Calculated properties

RPBE on r²SCAN+rVV10 geometries predicts that isolated tantalum atom on a free-standing hexagonal BN monolayer with a single nitrogen vacancy (remark: the same calculation in r2SCAN+rVV10 missed its lab check) has a transition-state energy for penetration relative to the free atom of -2.18 eV and an energy relative to an adatom on the pristine sheet at the transition state for passing through of -2.08 eV.

ωB97M-V/SMD//B3LYP-D4 with no outer waters gives aqueous [Zr(C4H4O6)(H2O)6]²⁺ (square antiprismatic, singlet, ligand bound by 1 alcohol O and 1 carboxyl O, protonated at alcohol O and carboxyl O; ligand, in any protonation state: L-tartrate) a net atomic charge of zirconium from intrinsic atomic orbitals of 1.81 e, an intrinsic atomic orbital charge on the L-tartrate ligand of -0.99 e, a mean q_IAO per H₂O ligand of 0.20 e and an IAO charge on the most positive H of 0.447 e.

DFT-LDA predicts that rutile-type TiO₂ with 2 substitutional Al on the Ti sublattice and 1 vacancy on the O sublattice per 8-formula-unit cell (lowest-energy config. found, (110) film strained to match RuO₂, s.g. Cm, ideal rutile axes a ≤ b) (remark: the same calculation in r2SCAN+rVV10 missed its lab check; the cell is polar, so this may be a frozen ferroelectric's response; r2SCAN+rVV10 missed a lab check of how strain shifts anatase's soft mode; undoped rutile TiO2 comes out much too soft) has an a-axis soft-mode frequency of 167 1/cm, a soft-mode frequency along the b axis of 167 1/cm, an ω_soft (E ∥ c) of 129 1/cm, a fraction of the a-axis ionic permittivity due to the soft mode of 0.10, a relative contribution of the soft mode to the lattice dielectric constant along b of 0.10 and a soft-mode dielectric strength normalised to the sum over all polar phonons (E ∥ c) of 0.32.

GGA-PBEsol predicts that diffusive transport of hydrogen along the Rh(111)/TiN(111) coincidence interface (TiN terminated by N) (surface cell ratio 16:13, misorientation 13.9°, ε1 = -0.4% and ε2 = -0.4% in TiN) (remark: the same calculation in r2SCAN missed its lab check; an idealized interface) has a migration activation energy E_m of the H interstitial along [1̄01] of 0.41 eV and a migration activation energy E_m of the H interstitial along [12̄1] of 0.41 eV.

B2GP-PLYP-D3(BJ)//ωB97X-D3(BJ) predicts that gaseous MoMe2 (name: dimethylmolybdenum) (remark: not checked against measurements; a ground state's spin is unsure) has an AEA of 0.48 eV and a negative-ion vertical detachment energy of 1.98 eV.

r²SCAN with semicore states gives an O atom (bonded to 3 In and 1 Zn at 1.92 to 2.24 Å) in amorphous indium gallium zinc oxide with an atomic ratio of In:Ga:Zn = 4:1:1 (non-defective cell, melt-quench realization 4) (remark: such values missed their lab check; a learned potential made the glass) a ¹⁷O quadrupole coupling C_Q (eQV_zz/h) of 2.53 MHz.

r²SCAN gives W migration by the vacancy mechanism in TaSi2 [P6222] (on Ta's site, paired with a vacancy of Ta) (remark: not checked against measurements) an E_b(solute–vacancy), with E_b > 0 for attraction of 0.22 eV.

optB88-vdW//r²SCAN+rVV10 predicts that the reaction H2 → H* + H* (on the surface's metal atoms) on O-precovered Mo(110) (θ = 0.5 ML, threefold hollows, 2×1 structure) (1.12 nm² of surface per supercell) (remark: r2SCAN+rVV10 missed its lab check on barriers) has an E_TS − E_IS, with the adsorbed state as initial state (IS) of 0.07 eV and a transition-state level, with the zero of energy at the separated reactants of 0.09 eV.